Computed values

| formula | symmetry | case | method | result |
|---|---|---|---|---|
| Sr2Ta2O7 | C2/m | - | HSE06 | lattice constant a 6.791 Å; lattice constant b 10.35 Å; lattice constant c 5.702 Å; density 5.497 g/cm³; mean distance to the nearest neighbour 1.967 Å; β of the conventional cell 101.8 ° |
| In2AlN3 | P63mc | neutral Al vacancy, 48-atom cell, from the pure elements | PET-OMat-S (machine-learned potential) | formation energy 7.37 eV |
| HfPtNiZn | F-43m | neutral Pt vacancy, 32-atom cell | HSE06 | density of states within about 0.4 eV of the Fermi level 0.453 states/eV per atom |
| Cr1 In1 S3 | - | Cl atom occupying a S lattice site (next to 1 Cr and 2 In) in a sheet, site fraction 1/12 | HSEsol | electron affinity 4.68 eV |
| Ag1 Bi1 Sn2 (001) surface | P21/m | slab thickness = 11.1 Å | PET-OMAD-S (machine-learned potential) | surface energy 0.40 J/m2 |
| In1 La8 Mg2 (001) surface | C2/m | slab thickness = 15.2 Å | r²SCAN | surface energy 0.92 J/m2 |
| C1 Ga2 V3 | P4132 | In atom occupying a Ga lattice site, site fraction 1/8 | SevenNet-0+D3(BJ) (machine-learned potential) | substitution energy 1.10 eV |
| Hf4ZrSe10 | C2/m | sheet, 1 layer | rVV10 | formation energy -1.19 eV/atom |